Q: What does r2SCAN molecular dynamics give for one impact of a neutral 35 eV Ar atom on rearranged form of amorphous Al2O3 with F (incident along the normal, aimed at a point 0.1 Å from the highest Al atom, on a line that passes 0.84 Å from F 1.3 Å above the top and 0.10 Å from Al at the top, slab at 0 K) (remark: one trajectory, not a mean; a learned potential made the glass)?
A: The max. recoil energy (target F atoms) is 16.31 eV.